HfZr2N3 in P-3m1
functional: PBEsol
electronic density of states near the Fermi level (within about 0.2 eV): 0.309 states/eV per atom